DFT results

harmonic transition-state theory on r2SCAN+rVV10//rev-vdW-DF2 run on the reaction Si2H6* → SiH3SiH2* + H* on Mo(110) precovered with 6.2 I per nm², 1.12 nm² cell (remark: the same calculation in rev-vdW-DF2 missed its lab check on clean surfaces' barriers; any barrier to entering the layer is left out; the saddle is mainly another motion than the bond's breaking; may be too fast, as any rise to the separated fragments isn't counted; a reactant or product has no intact minimum) finished: log₁₀ of the reaction probability per gas-surface collision at 300 °C, without blocking by the layer = -2.1
r2SCAN+rVV10 run on Q³ α-cristobalite SiO2(101) surface (4.9 SiOH nm⁻²), band of the rock of CH3 bonded to N (the 2nd highest in wavenumber of 3 such; 3 modes per cell) at the reacting site after the step O-H* + HfCp(NMe2)3 → O-Hf(NMe2)3* + CpH, slab model with a cell area of 1.6 nm² (remark: not checked against measurements; the product may have lower forms) finished: out-of-plane IR intensity per cell = 4.4 km/mol
PBEsol on HSE06 geometries run on hexagonal La2O3, substitutional Hf impurity at the La site complexed with a vacancy on the La sublattice, charge -3, spin 1/2, about C1 symmetry, nucleus: La with 7 O at 2.32 to 2.76 Å, 3.86 Å from the atom with the most spin (remark: not fully relaxed; probably depends on the cell's size; the isotropic part lacks core polarization) finished: isotropic part of the ¹³⁹La hyperfine tensor = 20.9 MHz, anisotropic ¹³⁹La hyperfine coupling constant b (A∥ = a + 2b) = -0.38 MHz
r²SCAN run on amorphous InGaZnO_x (In/Ga/Zn molar ratio 1/4/1), O atom (bonded to 3 Ga; 3.87 Å from the defect) at interstitial H (charge -1; as a hydroxyl; nearest metals Ga at 2.3 Å, Ga at 2.5 Å, Ga at 2.5 Å, Ga at 2.6 Å and Ga at 2.7 Å) (remark: such values missed their lab check; a learned potential made the glass; it may ionize in a larger cell; metals trap two of the electrons, and in HSE06 such forms are almost never as stable as charge +1) finished: ¹⁷O C_Q = 5.28 MHz, asymmetry η_Q of the quadrupole coupling tensor = 0.24
PBEsol + Landauer transport run on intergranular B in bcc W (Σ19 (116)[1-10] symmetric tilt boundary), interstitial site, solute coverage 3.23 atoms/nm² (remark: the same calculation in r2SCAN missed its lab check on pure metals' clean boundaries; the functionals differ widely on the added resistance; may not be converged) finished: change in specific resistance relative to the clean grain boundary = -0.020 fΩ m², RA = 1.16 fΩ m², average probability of electron reflection = 52.7 %, Landauer conductance per unit cross-sectional area = 0.4538 ×10¹⁵ S/m²
transition-state theory on r2SCAN+rVV10 run on Si30B8O72 model of borosilicate glass with four B for every 15 Si, reaction B-O + HCl → B-Cl + H-O of one molecule with one B-O bond, at a representative 1.36 Å B–O bond, attacked B coordinated by 3 O, leaving O by 1 B and 1 Si, B–O–Si angle 143° (remark: not checked against measurements; the glass is a bond-switching model; the highest of 2 saddles; no tunnelling or back reaction) finished: common logarithm of the preexponential factor A in s⁻¹ (T = 900 °C, zero-point contribution included) = 12.4
r²SCAN run on ordered Hf0.5Zr0.5O2 [Pc, no. 7], substitutional C impurity at the O site complexed with a substitutional La impurity at the Zr site, ordered alloy, ground-state structure in each charge state (remark: the supercell may bias an open shell's anisotropy; not checked against measurements) finished: biaxial strain coefficient of the formation energy, (001) plane, tensile strain positive, charge state q = 0 = -232 meV/%, dE_f/dε (uniaxial stress ∥ [100], tensile ε > 0, q = 0) = -91 meV/%
PBEsol on rescaled r2SCAN geometries run on Ru [P63/mmc], cleavage through a sheet of Mn on Ru sites in the (0001) plane, 3.95 Mn per nm² or 1 per 4 primitive cells of the plane, neutral cell, cut between atomic planes 2.13 Å apart (remark: not checked against measurements) finished: relaxed work of separation W_sep (both surfaces combined) = 6.06 J/m^2